Simulation summary

According to hybrid DFT (HSE06), fluorine at the oxygen position (FO) in rutile O2Sn (P42/mnm) (charge +1) has a distance from F to Sn (the 3 nearest Sn) of 2.20 Å, a stretching force constant between F and Sn (the 3 nearest Sn) of 1.7 eV/Å², a distance from F to O (the nearest O) of 2.59 Å and a stretching force constant between F and O (the nearest O) of 3.7 eV/Å².